DFT results

Within B2GP-PLYP-D3(BJ)//ωB97X-D3(BJ), the gas-phase dissociative ionization e⁻ + SOF → SO⁺ + F + 2 e⁻ (remark: not checked against measurements) is found to have a thermochemical threshold energy at 0 K of 13.86 eV.
the gas-phase DI process e⁻ + C2F5I → 2e⁻ + CF2I⁺ + CF3 (parent molecule: pentafluoroiodoethane) was studied in PBE0-D3(BJ)//ωB97X-D3(BJ), where its thermochemical threshold energy at 0 K equals 11.76 eV.
Within r²SCAN-D4//ωB97X-D3(BJ), the gas-phase dissociative electron attachment e⁻ + GeMe2(CF3) → GeMe(CF3) + CH3⁻ (remark: not checked against measurements) is found to have a thermochemical threshold energy at 0 K of 2.19 eV.
the gas-phase dissociative ionization e⁻ + tBuSH → (CH3)2CSH⁺ + CH3 + 2 e⁻ (parent molecule: tert-butanethiol) was studied in ωB97M-V//ωB97X-D3(BJ) (remark: not checked against measurements), where its thermochemical threshold energy at 0 K equals 9.89 eV.
the gas-phase dissociative ionization e⁻ + IrO2Cl → IrO2⁺ + Cl + 2 e⁻ was studied in r²SCAN-D4//ωB97X-D3(BJ) (remark: not checked against measurements), where its thermochemical threshold energy at 0 K equals 14.17 eV.
Within r²SCAN-D4//ωB97X-D3(BJ), the gas-phase DEA reaction H2S + e⁻ → SH + H⁻ (remark: not checked against measurements) is found to have a thermochemical threshold energy at 0 K of 3.09 eV.
Within r²SCAN-D4//ωB97X-D3(BJ), the gas-phase dissociative electron attachment e⁻ + CF2=CFCH=CH2 → CF2CFCHCH⁻ + H (parent molecule: 1,1,2-trifluoro-1,3-butadiene) (remark: not checked against measurements) is found to have a thermochemical threshold energy at 0 K of 3.36 eV.
the gas-phase dissociative ionization e⁻ + Si(nPr)(OMe) → Si(OMe)⁺ + nPr + 2 e⁻ was studied in r²SCAN-D4//ωB97X-D3(BJ) (remark: not checked against measurements), where its thermochemical threshold energy at 0 K equals 9.09 eV.
Within r²SCAN-D4//ωB97X-D3(BJ), the gas-phase dissociative electron attachment e⁻ + SnMe2Et → SnMe2⁻ + C2H5 (remark: not checked against measurements) is found to have a thermochemical threshold energy at 0 K of 0.52 eV.
Within PBE0-D3(BJ)//ωB97X-D3(BJ), the dissociative attachment process e + CHFCl → F + CHCl⁻ in the gas phase (remark: not checked against measurements) is found to have a thermochemical threshold energy at 0 K of 3.71 eV.
the gas-phase dissociative electron attachment e⁻ + Ta(NtBu)(NH2)2 → Ta(NtBu)(NH2)⁻ + NH2 was studied in B2GP-PLYP-D3(BJ)//ωB97X-D3(BJ) (remark: not checked against measurements), where its thermochemical threshold energy at 0 K equals 3.79 eV.
the gas-phase dissociative ionization e⁻ + SiFClI → SiFCl + I⁺ + 2 e⁻ was studied in r²SCAN-D4//ωB97X-D3(BJ) (remark: not checked against measurements), where its thermochemical threshold energy at 0 K equals 12.01 eV.
the gas-phase dissociative electron attachment e⁻ + GaH2(OSiMe3) → GaH(OSiMe3)⁻ + H was studied in ωB97M-V//ωB97X-D3(BJ) (remark: not checked against measurements), where its thermochemical threshold energy at 0 K equals 1.59 eV.
the gas-phase dissociative electron attachment e⁻ + AlH2Ph → AlHPh⁻ + H was studied in PBE0-D3(BJ)//ωB97X-D3(BJ) (remark: not checked against measurements), where its thermochemical threshold energy at 0 K equals 2.31 eV.
the gas-phase DEA pathway of Ti(SH)2 with Ti(SH)⁻ as the ionic fragment and SH as the neutral fragment was studied in ωB97M-V//ωB97X-D3(BJ) (remark: not checked against measurements), where its thermochemical threshold energy at 0 K equals 2.65 eV.
Within CCSD(T)//ωB97X-D3(BJ), the gas-phase dissociative ionization e⁻ + PH2(vinyl) → PH2 + C2H3⁺ + 2 e⁻ (remark: not checked against measurements) is found to have a thermochemical threshold energy at 0 K of 12.03 eV.
the gas-phase dissociative ionization e⁻ + WO(OMe)2 → W(OMe)2 + O⁺ + 2 e⁻ was studied in r²SCAN-D4//ωB97X-D3(BJ) (remark: not checked against measurements; a ground state's spin is unsure), where its thermochemical threshold energy at 0 K equals 21.51 eV.
Within ωB97M-V//ωB97X-D3(BJ), the gas-phase dissociative ionization e⁻ + MoO2MeCl → MoO2Cl⁺ + CH3 + 2 e⁻ (remark: not checked against measurements) is found to have a thermochemical threshold energy at 0 K of 12.36 eV.
Within CCSD(T)//ωB97X-D3(BJ), the electron-induced dipolar dissociation of gaseous TaO(NH2)2 into TaO(NH2)⁺ and NH2⁻ (remark: not checked against measurements) is found to have a thermochemical threshold energy at 0 K of 11.06 eV.
the gas-phase DI process e⁻ + Ir(CO)(N2) → 2e⁻ + Ir(N2)⁺ + CO was studied in B2GP-PLYP-D3(BJ)//ωB97X-D3(BJ) (remark: not checked against measurements), where its thermochemical threshold energy at 0 K equals 11.39 eV.
Within B2GP-PLYP-D3(BJ)//ωB97X-D3(BJ), the gas-phase dissociative ionization e⁻ + CoCl → Co⁺ + Cl + 2 e⁻ (remark: not checked against measurements; the double hybrid and the other functionals disagree; spin-contaminated; an electronic state is unsure) is found to have a thermochemical threshold energy at 0 K of 10.66 eV.
the gas-phase dissociative ionization e⁻ + HfMe2 → HfMe⁺ + CH3 + 2 e⁻ was studied in CCSD(T)//ωB97X-D3(BJ) (remark: not checked against measurements; the spin-orbit correction may lower a closed shell slightly too much), where its thermochemical threshold energy at 0 K equals 9.51 eV.
the electron-induced dipolar dissociation of gaseous SiCl2(NH2)2 into SiCl2(NH2)⁺ and NH2⁻ was studied in PBE0-D3(BJ)//ωB97X-D3(BJ) (remark: not checked against measurements), where its thermochemical threshold energy at 0 K equals 11.10 eV.
Within r²SCAN-D4//ωB97X-D3(BJ), the gas-phase ion-pair formation e⁻ + 4-CF3C6H4NH2 → C7H6F2N⁺ (SMILES Nc1ccc([C](F)F)cc1) + F⁻ + e⁻ (parent molecule: 4-(trifluoromethyl)aniline) (remark: not checked against measurements) is found to have a thermochemical threshold energy at 0 K of 7.61 eV.